Calculated properties

When monoclinic Fe2CuPdTe8 in C2/m is calculated with DFT-PBEsol, the volume is 22.8 Å³/atom.

We ran SCAN on Tl3ClBr2 in P-3m1 and found that its volume is 35.2 Å³/atom.

When monoclinic ordered LaSc1.5Ga0.5N3 in Pm is calculated with PET-OMAD-S (machine-learned potential), the volume is 13.0 Å³/atom.

When tetragonal TaPd9Ga2 in I4/mmm (I4/mmm ordered phase, 67% dissimilar pairs) is calculated with DFT (r2SCAN), the volume is 14.8 Å³/atom.

We ran DFT (r2SCAN) on rhombohedral Ni3InSnS2 in R-3m ((0001) plane strained biaxially by -0.75%) and found that its volume is 15.9 Å³/atom.

When MgVRh2 in Fm-3m is calculated with LAK, the volume is 14.6 Å³/atom.

We ran r2SCAN-L on cubic CaAlBr6 in Fm-3m and found that its volume is 37.5 Å³/atom.

We ran DFT-PBEsol on cubic UPdAu4 in F-43m and found that its volume is 18.4 Å³/atom.